Task: estimate the r2SCAN with semicore states result for a Ga atom (bonded to 5 O at 1.80 to 2.08 Å) in amorphous InGaZnO4 quenched at 270 K/ps (defect-free, quenched sample 8) (remark: such values missed their lab check; a learned potential made the glass).
Answer: ⁷¹Ga quadrupolar coupling constant C_Q 16.9 MHz

Task: estimate the r²SCAN result for a Ga atom (bonded to 4 O; 3.69 Å from the defect) at an O vacancy holding one H (charge -1; as H on metal; the missing O was bonded to 3 Ga; nearest metals Ga at 1.4 Å, In at 2.1 Å, Zn at 2.4 Å, Ga at 3.3 Å and Ga at 3.4 Å) in amorphous mixed oxide of indium, gallium and zinc in the atomic proportions 1:3:2 (remark: such values missed their lab check; a learned potential made the glass; metals trap two of the electrons, and in HSE06 such forms are almost never as stable as charge +1; the sign means little, as η is near 1).
Answer: ⁷¹Ga quadrupolar coupling constant C_Q -9.8 MHz and asymmetry parameter of the nuclear quadrupole interaction 0.92

Task: estimate the LAK on r2SCAN geometries result for a Ga atom (bonded to 4 O; to 5 O without the defect; 1.97 Å from the defect) at an O vacancy (charge +2; the missing O was bonded to 3 Ga; nearest metals Ga at 1.7 Å, Ga at 2.0 Å, Ga at 2.0 Å, Ga at 3.0 Å and Ga at 3.5 Å) in a-Ga2O3 (remark: such values missed their lab check; a learned potential made the glass; includes a lasting rearrangement of the glass).
Answer: ⁷¹Ga quadrupolar coupling constant C_Q -8.1 MHz